DFT results

Q: What does DFT-PBEsol give for Hf7V (P-6m2) (-1% biaxial strain in the (0001) plane) (remark: doubtful)?
A: The lattice parameter a is 3.111 Å, the c-axis lattice parameter is 19.58 Å, the volumetric mass density is 13.16 g cm⁻³, the mean NN distance is 2.988 Å, the shortest V–neighbor distance in the first coordination shell is 2.807 Å and the maximum distance from V to its first-shell neighbors is 3.111 Å.

Task: estimate the DFT-PBEsol result for MnFe (P4/mmm) (remark: doubtful).
Answer: lattice parameter a 2.423 Å, c-axis lattice parameter 3.434 Å, volumetric mass density 9.127 g cm⁻³, mean NN distance 2.423 Å, shortest Fe–neighbor distance in the first coordination shell 2.423 Å and maximum distance from Fe to its first-shell neighbors 2.425 Å

Task: estimate the DFT-PBE result for trigonal ordered CdS₀.₅Se₀.₅ (P3m1).
Answer: lattice parameter a 4.292 Å, c-axis lattice parameter 28.01 Å, volumetric mass density 4.992 g cm⁻³, mean NN distance 2.604 Å, shortest Cd–neighbor distance in the first coordination shell 2.572 Å and maximum distance from Cd to its first-shell neighbors 2.690 Å

Task: estimate the DFT-PBE result for a freestanding sheet of BN (boron nitride).
Answer: lattice parameter a 2.511 Å, mean NN distance 1.450 Å, thickness t measured between outermost atomic centres 0.000 Å, shortest B–neighbor distance in the first coordination shell 1.450 Å and maximum distance from B to its first-shell neighbors 1.450 Å

Task: estimate the DFT-PBE result for SnSi3 (Pmma) (+3% uniaxial strain along [010]).
Answer: lattice parameter a 3.957 Å, length of lattice vector b 4.206 Å, c-axis lattice parameter 11.54 Å, volumetric mass density 3.510 g cm⁻³, mean NN distance 2.441 Å and shortest Si–neighbor distance in the first coordination shell 2.389 Å

Task: estimate the DFT-PBE result for hexagonal B₈FeTa₃ (P6/mmm).
Answer: lattice parameter a 3.099 Å and c-axis lattice parameter 12.55 Å

Task: estimate the DFT-PBEsol result for TaNb2WC4 (Pmm2) (+4.5% biaxial strain in the (001) plane).
Answer: lattice parameter a 2.978 Å, length of lattice vector b 3.118 Å, c-axis lattice parameter 10.08 Å, volumetric mass density 10.62 g cm⁻³, mean NN distance 2.260 Å and shortest C–neighbor distance in the first coordination shell 2.202 Å

Q: What does DFT-PBE give for tetragonal AuMg₂Ni (P4/mmm) (+1% biaxial strain in the (110) plane)?
A: The lattice parameter a is 4.409 Å, the c-axis lattice parameter is 3.349 Å, the volumetric mass density is 7.763 g cm⁻³, the mean NN distance is 2.768 Å, the shortest Mg–neighbor distance in the first coordination shell is 2.768 Å and the maximum distance from Mg to its first-shell neighbors is 3.349 Å.

Q: What does DFT-r2SCAN give for rhombohedral AlGa₂InO₆ (R3) (+0.5% uniaxial strain along [1-100])?
A: The lattice parameter a is 5.087 Å, the c-axis lattice parameter is 13.63 Å, the volumetric mass density is 6.174 g cm⁻³, the mean NN distance is 1.935 Å, the shortest O–neighbor distance in the first coordination shell is 1.907 Å and the maximum distance from O to its first-shell neighbors is 2.275 Å.

Q: What does DFT-PBEsol give for tetragonal PbSn₄Te₅ (I4/mmm)?
A: The lattice parameter a is 4.465 Å, the c-axis lattice parameter is 31.53 Å, the volumetric mass density is 6.972 g cm⁻³ and the mean NN distance is 3.133 Å.

Task: estimate the DFT-PBEsol result for W2Mo3N5 (P-6m2).
Answer: lattice parameter a 2.845 Å, c-axis lattice parameter 14.26 Å, volumetric mass density 12.05 g cm⁻³, mean NN distance 2.161 Å, shortest N–neighbor distance in the first coordination shell 2.147 Å and maximum distance from N to its first-shell neighbors 2.211 Å

Task: estimate the DFT-PBE result for orthorhombic AgAu₂ (Cmcm) (-0.5% biaxial strain in the (001) plane).
Answer: lattice parameter a 4.152 Å, length of lattice vector b 12.30 Å, c-axis lattice parameter 4.188 Å, volumetric mass density 15.58 g cm⁻³, mean NN distance 2.912 Å and shortest Ag–neighbor distance in the first coordination shell 2.912 Å

Q: What does DFT-PBEsol give for orthorhombic Ni₁₀Si₃Zn₃ (Amm2) (+1.5% biaxial strain in the (010) plane)?
A: The lattice parameter a is 7.475 Å, the length of lattice vector b is 6.219 Å, the c-axis lattice parameter is 7.575 Å, the volumetric mass density is 8.180 g cm⁻³, the mean NN distance is 2.350 Å and the shortest Ni–neighbor distance in the first coordination shell is 2.282 Å.

Q: What does PBE+U give for Eu2Ru6Co9Ga2 (R-3m)?
A: The lattice parameter a is 8.620 Å and the c-axis lattice parameter is 12.70 Å.

Q: What does DFT-PBE give for monoclinic Al₂GaInN₄ (Cm) (-0.8% biaxial strain in the (001) plane)?
A: The lattice parameter a is 11.85 Å, the length of lattice vector b is 3.226 Å, the c-axis lattice parameter is 5.672 Å, the volumetric mass density is 5.074 g cm⁻³, the mean NN distance is 1.938 Å and the shortest Al–neighbor distance in the first coordination shell is 1.876 Å.

Q: What does DFT-PBE give for tetragonal Ge₂Ni₉Tb (I4₁/amd)?
A: The lattice parameter a is 9.875 Å and the c-axis lattice parameter is 6.258 Å.